Simulation summary

- NaLiS2 in P3m1, +1.5% biaxial strain in the (0001) plane, other dimensions held: DFT (PBEsol) average nearest-neighbor distance 2.464 angstrom, shortest Li–neighbor distance in the first coordination shell 2.686 angstrom, maximum first-shell bond length around lithium 2.786 angstrom
- titanium orthosilicate in Pnc2, (001) in-plane biaxial strain of -3%, no out-of-plane cell relaxation: DFT (PBE) average nearest-neighbor distance 1.752 angstrom, shortest Si–neighbor distance in the first coordination shell 1.699 angstrom, maximum first-shell bond length around silicon 1.877 angstrom
- Ge2 Sb2 Se2 Te3 in Cm, (100) in-plane biaxial strain of +1.5%, no out-of-plane cell relaxation: DFT (PBEsol) average nearest-neighbor distance 2.747 angstrom, shortest Se–neighbor distance in the first coordination shell 2.520 angstrom, maximum first-shell bond length around selenium 3.355 angstrom
- Ni2CuAg in F-43m, on the lattice of Ni2CuSn: DFT (r2SCAN) average nearest-neighbor distance 2.569 angstrom, avg. NN distance at the Ag site (8 neighbors) 2.569 angstrom
- hafnium monosilicide in Cmmm, at the lattice parameters of NbSi: DFT (r2SCAN) average nearest-neighbor distance 2.591 angstrom, avg. NN distance at the Hf site (4 neighbors) 2.591 angstrom
- La1 O6 V2 Y1 in Pmn2_1, +3% [001]/[100] shear strain: DFT (PBEsol) average nearest-neighbor distance 2.049 angstrom, shortest V–neighbor distance in the first coordination shell 1.971 angstrom, maximum first-shell bond length around vanadium 2.014 angstrom
- thallium monobromide, sheet, biaxially strained in plane by +0.8%: DFT (PBE) average nearest-neighbor distance 3.128 angstrom, geometric thickness (center to center of the outermost atoms) 3.292 angstrom, shortest Br–neighbor distance in the first coordination shell 3.128 angstrom, maximum first-shell bond length around bromine 3.385 angstrom
- F4 Na1 Sc1 in R-3m, at the lattice parameters of ScCuF4: DFT (PBE) average nearest-neighbor distance 2.137 angstrom, avg. NN distance at the Na site (8 neighbors) 2.437 angstrom
- M'-yttrium orthotantalate, (001) in-plane biaxial strain of -2.4%, no out-of-plane cell relaxation: DFT (PBE) average nearest-neighbor distance 1.976 angstrom, shortest Ta–neighbor distance in the first coordination shell 1.874 angstrom, maximum first-shell bond length around tantalum 2.226 angstrom
- 2H-copper scandium oxide, at the lattice parameters of CuInO2: DFT (LDA) average nearest-neighbor distance 1.910 angstrom, avg. NN distance at the Sc site (6 neighbors) 2.139 angstrom
- C1 Ge2 Pb1 in R3m, (11-20) in-plane biaxial strain of +1.6%, no out-of-plane cell relaxation: DFT (PBEsol) average nearest-neighbor distance 2.194 angstrom, shortest C–neighbor distance in the first coordination shell 1.980 angstrom, maximum first-shell bond length around carbon 1.980 angstrom
- Cd3 Se1 Te2 in C2, (001) in-plane biaxial strain of +3%, no out-of-plane cell relaxation: DFT (PBEsol) average nearest-neighbor distance 2.804 angstrom, shortest Te–neighbor distance in the first coordination shell 2.865 angstrom, maximum first-shell bond length around tellurium 2.885 angstrom
- C3 Hf2 Zr1 in Cmcm, (001) in-plane biaxial strain of -2.4%, no out-of-plane cell relaxation: DFT (PBE) average nearest-neighbor distance 2.275 angstrom, shortest C–neighbor distance in the first coordination shell 2.272 angstrom, maximum first-shell bond length around carbon 2.336 angstrom
- Au3 Cu4 Pd1 Sn4 in Amm2, uniaxial ε_[100] = -2.25%, ε⊥ = 0: DFT (PBEsol) average nearest-neighbor distance 2.640 angstrom, shortest Sn–neighbor distance in the first coordination shell 2.649 angstrom, maximum first-shell bond length around tin 2.892 angstrom
- N3 Nb1 Ti1 V1 in Imm2, uniaxial ε_[100] = +3%, ε⊥ = 0: DFT (PBE) average nearest-neighbor distance 2.123 angstrom, shortest Nb–neighbor distance in the first coordination shell 2.144 angstrom, maximum first-shell bond length around niobium 2.237 angstrom
- MoP2 in C2/m, +2.25% shear strain between [010] and [001]: DFT (PBE) average nearest-neighbor distance 2.399 angstrom, shortest Mo–neighbor distance in the first coordination shell 2.473 angstrom, maximum first-shell bond length around molybdenum 3.167 angstrom
- Fe1 Mn1 P2 Te6, sheet: DFT (PBEsol) average nearest-neighbor distance 2.493 angstrom, geometric thickness (center to center of the outermost atoms) 3.281 angstrom, cell parameter a 6.657 angstrom, mean first-shell distance at the Te site 2.533 angstrom
- Ge2 N4 Si1 in I-42d, uniaxial ε_[100] = +3%, ε⊥ = 0: DFT (PBE) average nearest-neighbor distance 1.798 angstrom, shortest Ge–neighbor distance in the first coordination shell 1.880 angstrom, maximum first-shell bond length around germanium 1.887 angstrom
- copper monoxide, sheet: DFT (PBEsol) average nearest-neighbor distance 1.924 angstrom, geometric thickness (center to center of the outermost atoms) 0.471 angstrom, cell parameter a 3.819 angstrom, avg. NN distance at the Cu site (4 neighbors) 1.924 angstrom
- ordered Ge0.2Si0.8C in R3m, at the lattice parameters of SnSi4C5: DFT (PBEsol) average nearest-neighbor distance 1.938 angstrom, avg. NN distance at the Ge site (4 neighbors) 1.989 angstrom
- As1 La2 O8 Ta1 in Cm, (001) in-plane biaxial strain of -3%, no out-of-plane cell relaxation: DFT (PBEsol) average nearest-neighbor distance 1.943 angstrom, shortest O–neighbor distance in the first coordination shell 1.768 angstrom, maximum first-shell bond length around oxygen 1.967 angstrom
- ordered Sn0.5Ge0.5Se0.5Te0.5 in Pm, +5.4% [100]/[010] shear strain: r2SCAN+rVV10 average nearest-neighbor distance 2.667 angstrom, shortest Ge–neighbor distance in the first coordination shell 2.528 angstrom, maximum first-shell bond length around germanium 2.778 angstrom
- Se2 Sn1 Te2 Zr1, sheet, biaxially strained in plane by +1.5%: DFT (PBEsol) average nearest-neighbor distance 2.750 angstrom, geometric thickness (center to center of the outermost atoms) 3.371 angstrom, shortest Sn–neighbor distance in the first coordination shell 2.769 angstrom, maximum first-shell bond length around tin 2.972 angstrom
- Mo1 Ti1 in Pm-3m, at the lattice parameters of WMo: DFT (PBE) average nearest-neighbor distance 2.748 angstrom, avg. NN distance at the Ti site (8 neighbors) 2.748 angstrom